Co1 Ga1 Nb1 Ru1 in #216, on the lattice of NbRuCoAl by r2SCAN => bulk modulus 218 GPa
Co2 Pt5 Sn1 in #139 by r2SCAN => bulk modulus 211 GPa
Cd1 Se2 Te2 Zn3 in #25 by PBEsol => bulk modulus 54 GPa
As2 Mg2 O8 Sr1 in #147 by PBEsol => bulk modulus 74 GPa
cubic perovskite BaNbO₃, at 2 GPa by PBEsol => bulk modulus 196 GPa
Au1 F1 Se1 Sr1 in #129 by LDA => bulk modulus 76 GPa
HfZr2Ag in P4/mmm by PET-MAD-S 1.6 (machine-learned potential) => bulk modulus 89 GPa
Ga1 Mn1 V1 in #107 by MACE-MPA-0 (machine-learned potential) => bulk modulus 146 GPa